Computed values

r²SCAN+SOC predicts that CsHI (space group Immm) has a spin splitting of the valence band of 0.00 meV, a linear-in-k valence-band spin-splitting parameter of 0.00 eV Å, a CB spin splitting of 0.00 meV and a linear spin-splitting coefficient of the conduction band of 0.00 eV Å.

r²SCAN predicts that BaCa(O2)2 (space group P-1) has a stiffness coefficient c45 of -4.1 GPa, a stiffness coefficient c46 of -3.5 GPa and a stiffness coefficient c56 of -3.3 GPa.

r²SCAN predicts that titanium niobium oxide (space group Cm) has a bandgap pressure coefficient αP of -7.6 meV/GPa, a theoretical bandgap volume deformation potential αV of 1.22 eV, a theoretical slope of the minimum direct gap vs. ln(V/V0) of 1.18 eV and a B of 161 GPa.

r²SCAN+rVV10 gives Cs2Cu2CrTe4 (space group C2/m) a magnetization of 0.12 T and a spin polarisation at the Fermi level of 12 %.